Computed values

At the optB86b-vdW on r2SCAN geometries level, vacancy-mediated hafnium diffusion in TiRu [Pm-3m, #221] (occupying the Ti lattice site, associated with a missing Ti atom) (remark: not checked against measurements) shows an Eb(solute–vacancy), with Eb > 0 for attraction of 0.10 eV.

According to LAK on r2SCAN geometries, an H atom (of a hydroxyl; nearest O at 0.982 and 1.80 Å; its O has Ga at 1.92 Å (which has 4 O), Zn at 2.03 Å (4 O), Zn at 2.25 Å (5 O)) at an O vacancy holding two H (charge +2; as one H on metal and a hydroxyl; the missing O was bonded to 4 Zn; nearest metals Zn at 1.8 Å, Zn at 1.9 Å, Zn at 2.1 Å, Zn at 2.4 Å and Zn at 3.4 Å) in gallium zinc oxide (amorphous, 1 Ga per 2 Zn) (remark: such values missed their lab check, which had only other elements; a learned potential made the glass) has a ²H quadrupole coupling constant C_Q of 0.235 MHz and an EFG asymmetry parameter η of 0.08.

According to HSE06-D3(BJ)//r2SCAN+rVV10, the etch step (*NH)SiF(CH3)2 + HF(g) + NH3(g) → *NH2 + NH3(g) + SiF2(CH3)2(g) (HF breaking the last Si-N back bond, with NH3 as the proton's relay) on α-cristobalite SiO2(101) surface with 4.9 single silanols/nm² (1.63 nm² slab model) (remark: r2SCAN+rVV10 missed its lab check on barriers; a higher saddle may lie on the way; a proton is already shared or passed in the adsorbed state) has a barrier height ΔE‡ above the adsorbed pre-reaction complex of 0.72 eV and an overall Ea (max. rise from any state to a later one, incl. desorption) of 1.13 eV.

At the RPBE on r2SCAN geometries level, vacancy-mediated platinum diffusion in Al3Ru2 [I4/mmm, #139] (occupying the Ru lattice site, associated with a missing Ru atom) (remark: not checked against measurements; an upper bound; activation energies built on it missed their lab check) shows an Em in the (001) plane of 3.13 eV, an upper bound on the barrier to 3D long-range migration, Em of 6.36 eV and an energy of the highest solute–vacancy exchange transition state above the lowest-energy solute–vacancy pair of 2.79 eV.

At the r2SCAN+rVV10//rev-vdW-DF2 level, the reaction Zr(CH3O)(MeCp)2(CH3)(g) + 2 SiH3N(CH3)2(g) → ZrSi2(s) + MeCpH(g) + cyclo[C(CH2)CHCHCHCH](g) + 2 CH3NCH2(g) + 1/2 C2H4(g) + HCHO(g) + 5 H2(g) (MeCpH: 1-methylcyclopentadiene) (remark: this method missed its lab check, putting depositions too far uphill) shows a ΔEel for the reaction of 8.23 eV, a Gibbs reaction energy at 200 °C, all gases at 1 bar each of 2.65 eV, a Gibbs reaction energy at 300 °C, all gases at 1 bar each of 1.67 eV and a Gibbs reaction energy at 400 °C, all gases at 1 bar each of 0.69 eV.

At the RPBE//r2SCAN+rVV10 level, the reaction O-H* + Ti(NMe2)4 → O-Ti(NMe2)3* + HNMe2 (first ligand exchange) on hydroxylated cubic bixbyite Y2O3(111) with 3.1 bridging OH groups per nm² (lateral cell area of 1.94 nm²) (remark: not checked against measurements; other bonds change too) shows a precursor-state adsorption energy before reaction (negative = bound) of 0.75 eV.

According to r2SCAN, O at a vacancy of Ni near Ni on Al's site in Al3Ni2 [P-3m1, #164] (replacing one 1a Al atom) (remark: not checked against measurements; it's magnetic in only some functionals) has a formation energy relative to that of off-center O on Al's site, at the 1a Al site of -1.30 eV.

At the LAK on r2SCAN geometries level, wurtzite CdS (P63mc) with an Br-for-S substitution level of 1.39%, 2.8×10²⁰ per cm³ (periodic dopant array, charge state q = 0, cell fixed to the undoped r2SCAN+rVV10 lattice, no SOC) (remark: not checked against measurements) shows a VBM energy of the doped crystal relative to the pristine VBM, after alignment at the host cores of -0.019 eV, an unfolded spectral weight of the valence band maximum of 98 %, a projection of the VBM state onto Br of 0.1 %, an EC(doped) − EC(undoped) with the host cores aligned of -0.026 eV, a remaining spectral weight at the bottom of the conduction band of 99 % and a percentage contribution of bromine to the conduction band minimum (CBM) of 0.4 %.

According to PBEsol, diffusion of the pair of substitutional Mg and a vacancy on Ni sites in bulk MnP-type NiSi (remark: not checked against measurements; a path might leave an antisite behind) has a migration energy of 2.28 eV.

At the HSE06-D3(BJ)//r2SCAN+rVV10 level, the reaction C2H5* + H* → C2H6(g) (recombinative desorption) at an adatom and the nearest rest atom (N-C2H5 and In-H) on otherwise H-covered InN(0001)-2×2 with N adatoms (1.30 nm² cell) (remark: not checked against measurements) shows a reaction energy with products still adsorbed of 1.59 eV.

At the HSE06 on r2SCAN geometries level, AlAs (F-43m) with S on 6.25% of the As sites (1.4×10²¹ cm⁻³) (periodic array of neutral dopants, at the undoped r2SCAN lattice, no spin-orbit coupling) (remark: this method missed its lab check) shows an electron optical mass (pristine host, rigid-band model, same carrier concentration) of 0.427 m₀ and an unscreened plasmon energy of the undoped host at matched electron density in the rigid-band approximation (RBA) of 2.10 eV.

According to rev-vdW-DF2//r2SCAN+rVV10, the ligand transfer F* + CCl4 → Cl* + CFCl3, which hands Cl to the added Al atom (originally bonded to 5 F) on AlF3/α-AlF3(01-12) with one AlF3 unit added (A = 1.92 nm² per surface cell) (remark: r2SCAN+rVV10 missed its lab check on barriers; a higher saddle may lie on the way; includes a rearrangement after desorption; the barrier may be largely the molecule's release from another site; the products lie above the transition state) has an overall activation barrier including product desorption (maximum energy increase from any state to a subsequent one) of 1.25 eV.

According to r2SCAN+rVV10, (Ca, Sn) co-doped layered hexagonal AlN with 25% Ca and 25% Sn on the cation sites, layers held flat (zero pressure, one Al24Ca12Sn12N48 SQS) has an effective coordination of Al atoms of 4.1, a mean Al bond length of 1.971 Å, an effective coordination of Ca atoms of 4.7, a mean Ca bond length of 2.305 Å, an effective coordination of Sn atoms of 4.4 and a mean Sn bond length of 2.112 Å.

At the harmonic transition-state theory on r2SCAN+rVV10//rev-vdW-DF2 level, the reaction H2O2* → 2 OH* on Rh(111) precovered with 2.5 Me-amd per nm² (1.57 nm² cell, Me-amd: N,N'-dimethylacetamidinate) (remark: the same calculation in rev-vdW-DF2 missed its lab check on clean surfaces' barriers; the slab's lower magnetic state isn't used) shows a log10 of the forward rate coefficient in s⁻¹ at 200 °C of 11.8, a log10 of the forward rate coefficient in s⁻¹ at 300 °C of 11.9, a log10 of the forward rate coefficient in s⁻¹ at 400 °C of 11.9 and a log10 kb (s⁻¹ per site, unit coverages) at 300 °C of -13.5.

At the PBEsol level, v(Zn)–Ga(Zn) in sphalerite (ZnS) (in the energetically most favorable arrangement on its migration route) (remark: not checked against measurements) shows a lowest principal value of the defect elastic dipole, q = -1, Fermi energy at the valence-band maximum (expansion positive) of -5.2 eV, a middle principal elastic dipole moment at charge -1, Fermi level at VBM (sign convention: positive expands the crystal) of -5.1 eV and a maximum eigenvalue of the elastic dipole tensor Pij for q = -1 and EF = E_VBM (positive = expansive) of -4.7 eV.

At the r2SCAN level, bromine hopping between interstitial positions in Ti2N [P4_2/mnm, #136] (highest saddle point for 3D diffusion, Br coordinated by 6 Ti and 3 N, host N displaced from lattice sites) (remark: rough, from a coarse k-mesh) shows a relaxation volume of 22.6 Å^3.

According to r2SCAN+rVV10, the band of the C-H stretch of CH bonded to two C and Ru (the higher in wavenumber of 2 such; one mode per cell) at the reacting site after the step Cu(acac)2 → Cu(acac)* + acac* on Ru(0001) with no preadsorbed species (A_cell = 1.0 nm²) (remark: such values missed their lab check in r2SCAN+rVV10; the product may have lower forms) has a wave number (harmonic) of 3151 cm-1, an anharmonic wavenumber ν̃_anh (Morse approximation) of 3022 cm-1 and a vibrational wavenumber in the harmonic approximation with hydrogen exchanged for deuterium of 2321 cm-1.

At the RPBE//rev-vdW-DF2 level, Mo(CH2CHCH2)Cp(CO)2 adsorbed on Mo(321) precovered with 10.8 NH per nm² (1.67 nm² cell) (remark: the same calculation in rev-vdW-DF2 missed its lab check on clean surfaces; an adsorbed state may be short-lived; it may split as it lands) shows an adsorbate binding energy (negative = attractive) of 0.24 eV.

According to rev-vdW-DF2, an ordered monolayer of the thiol C6H6S (R-SH → RS* + H*, R = phenyl, H* on a surface anion) on uncoated GaN(10-10) substrate (3.04 × 10¹⁴ molecules/cm², 1 per cell) (remark: not checked against measurements) has an average reaction energy per adsorbate (uncoated surface and gas as reference, negative = favourable) of -3.01 eV and a reaction energy per unit area relative to the uncoated surface and gas-phase molecules (negative = favorable) of -9.1 eV/nm².

According to HSE06, O(i)–Mg(Si) in 4H-SiC (4H polytype, charge +1, spin 1/2, on the quasi-cubic site of Si, about C1 symmetry, nucleus: Si with 4 C at 1.86 to 1.88 Å, 1.86 Å from the atom with the most spin, the lower in isotropic coupling's size of 2 such) has a local spin population from Voronoi analysis of 0.002 electrons, a s-projected spin magnetization within the atom's PAW sphere of -0.003 electrons, a PAW-sphere p spin population of the atom of -0.007 electrons and an integrated d spin density inside the atomic PAW sphere of 0.009 electrons.

At the HSE06 level, B on Al's site next to Li on Al's site in wurtzite AlN [P63mc] (charge -1, spin 1/2, about C1 symmetry, nucleus: Al with 4 N at 1.86 to 1.96 Å, 1.96 Å from the atom with the most spin) (remark: the isotropic part lacks core polarization) shows a ²⁷Al Fermi contact coupling A_iso of -23.8 MHz and a ²⁷Al dipolar hyperfine coupling b (A∥ = a_iso + 2b) of 1.01 MHz.

At the r2SCAN level, vacancy-mediated cadmium diffusion in HfC [Fm-3m, #225] (occupying the Hf lattice site, associated with a missing Hf atom) shows a Q_Bader(Cd), lowest-energy state of 0.66 e, a magnetic moment of Cd in the lowest-energy state of 0.03 μ_B, a relaxation volume in the lowest-energy state of 4.6 Å^3 and a shortest Cd–C interatomic distance in the most stable configuration of 2.39 Å.

At the PBEsol level, the band of the Ir-O stretch of O bonded to Ir and Ru (2 modes per cell) at the reacting site after the step RuO4 → RuO3* + O* on Ir(111) with no preadsorbed species (A_cell = 1.0 nm²) (remark: the product may have lower forms) shows an average length of the stretching bonds of 1.989 Å.

At the ωB97M-V/SMD//B3LYP-D4 level, the aqueous cleavage of the Si-O bond of Si(OH)2-O in the ring Si(OH)2O(SiH2O)2 (a cluster model of strained SiO2) by OH⁻ with N(CH3)4⁺ (with 3 extra water molecules treated explicitly, 1 mol L⁻¹ preassembled etchant, via an associative pathway) (remark: this method missed its lab check; the change with temperature is unreliable) shows a Gibbs energy of activation at 80 °C taken as the largest increase from the reactants or any preceding minimum of 57.3 kJ/mol and a decadic logarithm of the Eyring–Polanyi rate per bond in s⁻¹ at 80 °C with the pre-formed etchant complex at 1 mol dm⁻³ of 4.4.